| Compound | Case | Method | Remark | BE(Pt 4f7/2) relative to the Fermi edge with single-line experimental calibration [eV] | ΔEB(Pt 4f7/2) relative to the substrate line [eV] |
|---|---|---|---|---|---|
| clean Pt(111) | surface Pt atom (bonded to 9 Pt, and to Ta of the adsorbate; 0.1 Å above the adsorbate-free surface's top heavy atom; one of 2 alike) beside the adsorbed product of the step TaCl5 → TaCl4* + Cl*, adsorbed at a surface density of 0.94 × 10¹⁴ per cm² | RPBE ΔSCF on r2SCAN+rVV10 geometries | its lab check passed, but had no case like this; the program warned about the relaxation's electronic state; the product may have lower forms | 71.20 | 0.14 |